formula; system; method; remark; ¹⁷O quadrupole coupling constant (C_Q) [MHz]; quadrupolar asymmetry
low-density a-InGaZnO4 (ρ = 5.53 g/cm³); "O atom (bonded to 1 In, 2 Ga and 1 Zn; 3.76 Å from the defect) at an O vacancy holding one H (charge +1; as H on metal; the missing O was bonded to 1 Ga and 3 Zn; nearest metals Ga at 1.9 Å, Zn at 2.1 Å, Zn at 2.7 Å, Zn at 3.3 Å and Zn at 3.4 Å)"; DFT-r2SCAN; "such values missed their lab check; a learned potential made the glass"; -2.84; 0.59